low-density amorphous InGaZnO₄ (4.75 g/cm³), In atom (bonded to 5 O; 3.56 Å from the defect) at an O vacancy (charge 0; the missing O was bonded to 2 In and 1 Zn; nearest metals In at 1.8 Å, Zn at 2.2 Å, In at 2.5 Å, Ga at 3.3 Å and In at 3.6 Å) by HSE06 on r²SCAN geometries (remark: such values missed their lab check, which had only other elements; a learned potential made the glass; includes a lasting rearrangement of the glass) => ¹¹⁵In quadrupolar coupling constant C_Q 374 MHz
Ir (Fm-3m), free-standing 1.73 nm thick (100) film, 9 atomic layers, 300 K, current along [011] by RPBE on rescaled r²SCAN geometries (remark: not checked against measurements) => ballistic-limit G/W 35.3 G₀/nm, ballistic Landauer conductance per cross-sectional area G/A 1.57 ×10¹⁵ S/m², ballistic conductance per unit area relative to bulk 0.785, bulk-normalized conductivity (CRTA, same τ as bulk) 0.655
hydroxylated anatase TiO₂(001) surface (4.7 terminal OH/nm²), F atom (bonded to 2 Ti of the surface) of reacted MoF6 (split into F5MoO (with O from the slab, on Ti) and F (on Ti)), at a coverage of 0.78/nm² by PBEsol ΔSCF on r²SCAN+rVV10 geometries (remark: its lab check passed, but had no case like this; the real surface's full reconstruction is left out; other products may be lower) => E_B(F 1s) (adsorbate-free surface E_vac = 0, calibrated to one experimental line) 690.22 eV
α-quartz SiO₂ (P3₂21), F atom occupying an O lattice site adjacent to the Si vacancy, most stable configuration of each charge state by r²SCAN (remark: the supercell may bias an open shell's anisotropy; not checked against measurements) => lowest principal value of the force dipole tensor at defect charge q = 0 (positive when it dilates the crystal) -14.3 eV, middle principal value of the elastic dipole tensor P_ij at q = 0 (positive = expands the crystal) 5.0 eV, largest principal value of the elastic dipole tensor in charge state 0 (positive for lattice expansion) 6.8 eV
gaseous YH(NHMe)2, name: hydridobis(methylamido)yttrium by ωB97M-V//ωB97X-D3(BJ) => cation energy change on optimisation from the neutral molecule's geometry -0.65 eV
a-Al₂O₃ (7.2 OH/nm²), reaction [C2H5O]* + MoOCl4 → Cl* + [C2H5O]MoOCl3 at a full inhibitor layer of ethanol (bound by EtOH + OH* → C2H5O* + H2O; 5.4 per nm²), slab cell with a surface area of 1.11 nm² by r²SCAN+rVV10 (remark: not checked against measurements; from a constrained structure, not a true saddle; one patch of a glass that a learned potential made; the slab has a lower form) => apparent barrier (transition state vs. separated reactants) -0.12 eV, barrier height measured from the adsorbed state 0.39 eV
charge-compensated Gd/Ti co-doped polar orthorhombic ZrO₂ (Pca2_1) with Gd on 6.25% and Ti on 3.12% of cation sites and vacancies on 1.56% of O sites, fully relaxed, single Zr₂₉Gd₂TiO₆₃ SQS by HSE (remark: not checked against measurements) => unit-cell dimension a 5.281 angstrom, unit-cell dimension along the b axis 5.087 angstrom, cell parameter c 5.113 angstrom
beta-Si₃N₄ (P6₃/m), Os atom occupying a Si lattice site, spin-polarized, total moment 2 μB at charge state -4 and 1 μB at charge state -5, not the lowest-energy structure but a metastable one at charge state -5 by r²SCAN (remark: one charge is never the lowest (negative U); the spin is unsure; an unsure charge correction; such barriers missed their lab check, and real ones can be far lower) => classical barrier for electron capture at charge state -4 (configuration-coordinate diagram) 0.12 eV, non-radiative electron-capture barrier by Marcus theory, starting from charge state -4 0.09 eV
the reaction Rh(C2H5)F5* → RhF5* + C2H5* on Rh(111) by r²SCAN+rVV10//rev-vdW-DF2 (remark: this method puts whole depositions too far uphill; the energy of spin polarization is rev-vdW-DF2's; the slab's lower magnetic state isn't used) => reaction energy E_rxn, non-interacting separate adsorbates -0.75 eV
gaseous Mo(EtCp)(CO)2⁻, singlet, anion of: dicarbonyl(ethylcyclopentadienyl)molybdenum by ωB97X-D3(BJ) => minimum Mo–C distance between central atom and ligand 1.906 angstrom, largest Mo–C separation between centre and ligand 2.464 angstrom, C–Mo–C angle 88 °, smallest C-Mo-EtCp angle 122 degrees, largest C-Mo-EtCp angle 123 degrees
Ru(101̄1) with adsorbed CN by optB88-vdW//rev-vdW-DF2 (remark: the same calculation in rev-vdW-DF2 missed its lab check) => energy of formation from CH₄(g), NH₃(g) and H₂(g) 1.13 eV
amorphous Al₂O₃ film with Mo(110) top and bottom electrodes and 6.2 × 10¹⁴ cm⁻² of extra oxygen, Mo atom (bonded to 2 O at 2.10 to 2.28 Å, 1 N at 2.11 Å and 4 Mo at 2.77 to 3.27 Å; bonded to the added N; in the electrode's outer plane) at interstitial N (1.3 Å outside the electrode's outer plane) in a stack by LAK ΔSCF on r²SCAN geometries (remark: atoms' shifts narrowly missed their lab check; one small model of the interface; the stack has a lower, rebuilt form; includes a wider rearrangement of the stack) => Mo 3d5/2 core-level binding energy referenced to E_F and calibrated against one experimental peak 228.62 eV, Mo 3d core-electron binding energy (CEBE) minus its mean inside the electrode without the defect 0.50 eV
an isolated pair of neutral Li and Na atoms, lowest electronic state found, relative to the separate atoms by scalar-relativistic ωB97M-V (remark: not checked against measurements) => two-body interaction energy at 1.2 Å separation 5.497 eV, two-body interaction energy at 1.3 Å separation 3.952 eV, two-body interaction energy at 1.4 Å separation 2.894 eV, two-body interaction energy at 1.5 Å separation 2.120 eV, two-body interaction energy at 1.6 Å separation 1.517 eV, two-body interaction energy at 1.8 Å separation 0.616 eV
H-terminated Si₀.₅Ge₀.₅(100)-(2×1) (one H per dimer atom), band of the Ge-H stretch of GeH bonded to two Ge and Si (one mode per cell) at the reacting site before the step Si-H* + Hf(NMe2)4 → Si-Hf(NMe2)3* + HNMe2, A_cell = 1.2 nm² by r²SCAN+rVV10 (remark: not checked against measurements; this method's intensities are noisy on Si and Ge, and weak ones by twofold or more; one random arrangement of the alloy) => IR intensity per cell with the field normal to the surface 17 km/mol
AlN (101̄0) face with all top aluminum sites singly occupied by OH and all top nitrogen sites singly occupied by hydrogen, surface O atom (bonded to H and Al; accepting an H bond from N; level with the surface's top heavy atom; one of 6 alike) by r²SCAN ΔSCF on r²SCAN+rVV10 geometries (remark: its lab check passed, but had no case like this; the surface is metastable, as it has a lower form) => O 1s ionization potential (IP, relative to vacuum, aligned to one experimental line) 536.44 eV
Mo(110) with adsorbed MoBr by RPBE//rev-vdW-DF2 (remark: the same calculation in rev-vdW-DF2 missed its lab check; some starts fell apart, so it may be short-lived) => E_f [reference phases: Mo(s), HBr(g), H₂(g)] -0.64 eV
clean W(110), trichloro(cyclopentadienyl)hafnium adsorbed on a full inhibitor layer of acetic acid (bound by AcOH → C2H3O2* + ½ H2; 7.4 per nm²), slab cell with a surface area of 1.48 nm² by r²SCAN+rVV10 (remark: not checked against measurements) => E_ads of the molecule (negative = bound) -0.58 eV
slab model of the monoclinic Hf₀.₅Zr₀.₅O₂ (1̄11) surface (P21/c, free-standing, 6 cation layers), Hf and Zr in alternate planes, bare, doped with 2 Y for Hf and 1 O vacancy per 44 Å² cell, dopants in the outermost cation layer by one-shot HSE06 on r²SCAN+rVV10 orbitals and geometries (remark: not checked against measurements) => dopant formation energy with bixbyite Y₂O₃ as source and monoclinic HfO₂ as sink -0.333 eV per Y
interstitial H at the asymmetric 52.2° grain boundary (3 -4 0)/(2 -11 10) (Σ75) in fcc Cu, site ranked 107 of 151 from the most stable by a learned potential, 1.04 solute atoms per nm² by r²SCAN (remark: may depend on the cell's size) => minimum H-Cu distance 1.66 angstrom, Bader charge of the H solute -0.28 e, volume of the H solute's Voronoi cell 7.0 Å³
cubic BN (F4̄3m), In atom occupying a B lattice site, uncharged by GGA-PBEsol (remark: from a small supercell, whose images affect the defect strongly) => diagonal element of the isotropic on-site force-constant matrix of In 39.9 eV/Å²
corundum-type Ga₂O₃, P atom occupying a Ga lattice site, [defect] = 1×10²⁰ cm⁻³, q = +2, ignoring scattering from mobile carriers by PBEsol (partly with r²SCAN force constants) + T-matrix and Boltzmann transport (remark: the same calculation in r2SCAN missed its lab check on dopants that give free carriers; the defect's scattering is probably a little low) => lattice thermal conductivity perpendicular to the c axis at 300 K 13.9 W/m·K, κ_L ∥ c at 300 K 14.4 W/m·K
aqueous conversion of [MoO2(C7H5O3)(OH)(H2O)] (distorted octahedral, singlet, ligand bound by 1 carboxyl O and 1 phenolic O, protonated at carboxyl O) to [MoO2(C7H5O3)(OH)] (trigonal bipyramidal, singlet, ligand bound by 1 carboxyl O and 1 phenolic O, protonated at carboxyl O), balanced by liquid water; ligand, in any protonation state: salicylate by r²SCAN-D4/SMD//B3LYP-D4 with no outer waters (remark: not checked against measurements) => ΔG° at 25 °C 7.4 kJ/mol
polar orthorhombic (Pca21) Hf0.5Zr0.5O2 with C on 6.25% of the cation sites, stress-free, one quasi-random Hf15Zr15C2O64 cell by r²SCAN+rVV10 (remark: not checked against measurements) => unit-cell dimension a 5.246 angstrom, unit-cell dimension along the b axis 5.049 angstrom, cell parameter c 5.063 angstrom
RuSi (Pm-3m), randomly placed Ru atoms on Si sites, 2.8 per 100 lattice sites, or 6% of the Si sites, atoms at rest, averaged over directions by LDA + Kubo-Greenwood on PBEsol geometries (remark: not checked against measurements) => residual (zero-temperature) resistivity 79.5 uOhm cm, concentration-normalised residual resistivity of the defects 28 μΩ cm per % of sites